DFT results

ZrSi2 (Cmcm), rearranged defect that replaces one Zr with B by r2SCAN + defect scattering theory (remark: not checked against measurements; less reliable, as a host atom has left its site) -> isotropic average of the dilute-limit defect resistivity per at.% 37.0 μΩ cm per at.%, specific residual resistivity along the a axis (dilute limit) 28.2 μΩ cm per at.%, b-axis residual resistivity per atomic percent in the dilute limit 59.7 μΩ cm per at.%, c-axis residual resistivity per atomic percent in the dilute limit 23.2 μΩ cm per at.%
CoSi2 (Fm-3m), one extra Pd atom, having taken the site of one Co, which it pushed off by PBEsol + defect scattering theory (remark: not checked against measurements; less reliable, as a host atom has left its site) -> dilute-limit defect resistivity per at.% 11.2 μΩ cm per at.%
NbSi2 (P6_222), H_i–V_Nb complex by RPBE + defect scattering theory (remark: not checked against measurements) -> isotropic average of the dilute-limit defect resistivity per at.% 69.3 μΩ cm per at.%
HfSi (Pnma), one extra Hf atom, having taken the site of one Si, which it pushed off by PBEsol + defect scattering theory (remark: not checked against measurements; only the initial slope, as a whole at.% may add far less; less reliable, as a host atom has left its site; spin-orbit coupling would change it) -> isotropic average of the dilute-limit defect resistivity per at.% 123 μΩ cm per at.%
NiAl (Pm-3m), rearranged defect that began as C on Al's site by LAK + defect scattering theory (remark: not checked against measurements; a host atom left its site as it relaxed) -> dilute-limit defect resistivity per at.% 11.7 μΩ cm per at.%
Cu2Al3 (P-3m1), Cl_i, having pushed one Cu off its site by LAK + defect scattering theory (remark: not checked against measurements; less reliable, as a host atom has left its site) -> isotropic average of the dilute-limit defect resistivity per at.% 32.9 μΩ cm per at.%
Al4Ca (I4/mmm), O_i–V_Al complex, vacancy on the 4d Al site by PBEsol + defect scattering theory (remark: not checked against measurements) -> isotropic average of the dilute-limit defect resistivity per at.% 31.2 μΩ cm per at.%
RuSi (Pm-3m), B_i–V_Ru complex by LAK + defect scattering theory (remark: not checked against measurements) -> dilute-limit defect resistivity per at.% 11.3 μΩ cm per at.%
Al3Lu (Pm-3m), C_i–V_Al complex by r2SCAN + defect scattering theory (remark: not checked against measurements) -> dilute-limit defect resistivity per at.% 18.6 μΩ cm per at.%